Calculated properties

HISS gives a substitutional As impurity at the Nb site in anti-NiAs-type NbN (1 in every 24 substituted) a density of electronic states g(E) within roughly 0.4 eV on either side of the Fermi level of 0.114 states/eV per atom.

r2SCAN+D3(BJ) gives a two-dimensional structure of rhombohedral SiP (#166) (1-layer) an electron affinity (EA) of 4.14 eV.